r2SCAN meta-GGA predicts that Be on Al's site next to Hf on Al's site in wurtzite AlN (P63mc) (charge 0) (remark: such values missed their lab check, which had only other elements) has an initial-state E$_B$(defective) − E$_B$(pristine) for Al 2p, averaged over 2 atoms 2.7 Å from the defect center of 0.01 eV, an initial-state Al 2p core-level shift ΔE$_B$ with respect to the perfect crystal for the atom at 3.7 Å from the defect centre of 0.13 eV, an initial-state E$_B$(defective) − E$_B$(pristine) for Al 2p, averaged over 2 atoms 4.0 Å from the defect center of -0.20 eV and an initial-state E$_B$(defective) − E$_B$(pristine) for Al 2p, averaged over 2 atoms 4.3 Å from the defect center of -0.21 eV.
r2SCAN meta-GGA predicts that an interstitial Ir atom in alpha-Al$_2$O$_3$ (charge +3) (remark: such values missed their lab check, which had only other elements; metastable, as the same atoms form a lower defect) has an initial-state Al 2p core-level shift ΔE$_B$ with respect to the perfect crystal for the atom at 1.1 Å from the defect centre of 1.88 eV, an initial-state E$_B$(defective) − E$_B$(pristine) for Al 2p, averaged over 3 atoms 3.1 Å from the defect center of 1.25 eV, an initial-state Al 2p core-level shift ΔE$_B$ with respect to the perfect crystal for the atom at 3.4 Å from the defect centre of 1.30 eV and an initial-state Al 2p core-level shift ΔE$_B$ with respect to the perfect crystal for the atom at 3.7 Å from the defect centre of 1.35 eV.